First-principles data

At the rev-vdW-DF2 level, Mo(NH3)(PF3)2 adsorbed on the Mo/N-terminated (001) surface of β-Mo2N (remark: some starts fell apart, so it may be short-lived) shows a q_Bader(ads) of -0.78 e, a work function change upon adsorption at one adsorbate per 1.62 nm² of -0.16 eV and a harmonic ν_max of the adsorbate of 3439 cm^-1.